Computed values

Task: estimate the r2SCAN+rVV10 result for a substrate-free HfO2 film with a thickness of 5 cation layers, cut parallel to the (111) plane of the polar Pca21 crystal (polar axis c, with 3 NH3 taken up on each face per 45 Å² cell) (remark: not checked against measurements).
Answer: percentage change from bulk in the separation of cation layers 1 and 2 (labelled from the positively polarised face) -2.2 %, percentage change from bulk in the separation of cation layers 2 and 3 (labelled from the positively polarised face) 1.0 %, percentage change from bulk in the separation of cation layers 3 and 4 (labelled from the positively polarised face) 0.7 % and percentage change from bulk in the separation of cation layers 4 and 5 (labelled from the positively polarised face) -0.1 %

Q: What does r2SCAN+rVV10 give for a substrate-free ZrO2 film with a thickness of 8 cation layers, cut parallel to the (101) plane of the polar Pca21 crystal (polar axis c, with 5 H2O taken up on each face per 37 Å² cell) (remark: not checked against measurements; it may have no barrier to the lower form; only metastable)?
A: The percentage change from bulk in the separation of cation layers 1 and 2 (labelled from the positively polarised face) is -8.9 %, the percentage change from bulk in the separation of cation layers 2 and 3 (labelled from the positively polarised face) is 2.9 %, the percentage change from bulk in the separation of cation layers 3 and 4 (labelled from the positively polarised face) is 1.3 %, the percentage change from bulk in the separation of cation layers 4 and 5 (labelled from the positively polarised face) is 0.8 %, the percentage change from bulk in the separation of cation layers 5 and 6 (labelled from the positively polarised face) is 1.1 % and the percentage change from bulk in the separation of cation layers 6 and 7 (labelled from the positively polarised face) is 1.0 %.

Q: What does r2SCAN+rVV10 give for a substrate-free Hf0.5Zr0.5O2 film with a thickness of 8 cation layers, cut parallel to the (101) plane of the polar Pca21 crystal (polar axis c, Hf and Zr in alternate planes, with 1 × (O²⁻ added on the positive face and O²⁻ taken off on the negative face) per 37 Å² cell) (remark: not checked against measurements; it may have no barrier to the lower form; only metastable)?
A: The percentage change from bulk in the separation of cation layers 1 and 2 (labelled from the positively polarised face) is -8.6 %, the percentage change from bulk in the separation of cation layers 2 and 3 (labelled from the positively polarised face) is 0.1 %, the percentage change from bulk in the separation of cation layers 3 and 4 (labelled from the positively polarised face) is -4.7 %, the percentage change from bulk in the separation of cation layers 4 and 5 (labelled from the positively polarised face) is 2.7 %, the percentage change from bulk in the separation of cation layers 5 and 6 (labelled from the positively polarised face) is -2.6 % and the percentage change from bulk in the separation of cation layers 6 and 7 (labelled from the positively polarised face) is 2.4 %.

Task: estimate the r2SCAN+rVV10 result for a free-standing (101)-oriented anatase TiO2 film (I41/amd, 4 cation layers thick) (2×1 cell, with 1 H2O taken up on each face per 39 Å² cell) (remark: not checked against measurements).
Answer: Δd_1,2/d_bulk (cation layers counted from the surface, average of both surfaces) 0.4 % and Δd_2,3/d_bulk (cation layers counted from the surface, average of both surfaces) -0.3 %

Q: What does r2SCAN+rVV10 give for a free-standing (101)-cut membrane of rutile-structured SnO2 (P42/mnm) comprising 10 cationic layers (bare) (remark: this method missed its lab check)?
A: The Δd_1,2/d_bulk (cation layers counted from the surface, average of both surfaces) is -1.7 %, the Δd_2,3/d_bulk (cation layers counted from the surface, average of both surfaces) is 0.5 %, the Δd_3,4/d_bulk (cation layers counted from the surface, average of both surfaces) is -0.1 %, the Δd_4,5/d_bulk (cation layers counted from the surface, average of both surfaces) is 0.1 % and the Δd_5,6/d_bulk (cation layers counted from the surface, average of both surfaces) is 0.0 %.

Q: What does r2SCAN+rVV10 give for a free-standing (100) film of 8 cation layers cut from body-centred tetragonal (P42/mnm) AlN (indexed on a 5.3 × 5.3 × 3.1 Å cell, bare) (remark: this method missed its lab check)?
A: The Δd_1,2/d_bulk (cation layers counted from the surface, average of both surfaces) is -5.3 %, the Δd_2,3/d_bulk (cation layers counted from the surface, average of both surfaces) is -1.1 %, the Δd_3,4/d_bulk (cation layers counted from the surface, average of both surfaces) is -0.3 % and the Δd_4,5/d_bulk (cation layers counted from the surface, average of both surfaces) is -0.1 %.

Q: What does r2SCAN+rVV10 give for a freestanding (001)-oriented film of GeO2 in the α-PbO2 structure (Pbcn, 5 cation layers thick) (indexed on a 4.3 × 5.3 × 4.8 Å cell, bare) (remark: this method missed its lab check)?
A: The Δd_1,2/d_bulk (cation layers counted from the surface, average of both surfaces) is 0.6 % and the Δd_2,3/d_bulk (cation layers counted from the surface, average of both surfaces) is 0.5 %.

Q: What does r2SCAN+rVV10 give for a (100) slab in vacuum with 4 cation layers cleaved from bulk rock-salt ZnO (space group Fm-3m) (bare) (remark: this method missed its lab check)?
A: The Δd_1,2/d_bulk (cation layers counted from the surface, average of both surfaces) is -1.9 % and the Δd_2,3/d_bulk (cation layers counted from the surface, average of both surfaces) is 0.8 %.

Task: estimate the r2SCAN+rVV10 result for a free-standing (10-11) film of 3 cation layers cut from hexagonal (P-3m1) La2O3 (indexed on a 3.9 × 3.9 × 6.1 Å cell, bare) (remark: this method missed its lab check; the film left that phase as it relaxed, and what it became depends on the search).
Answer: cation interlayer relaxation Δd_1,2 vs. bulk (counted from the higher-E_vac surface) 1.7 % and cation interlayer relaxation Δd_2,3 vs. bulk (counted from the higher-E_vac surface) 13.6 %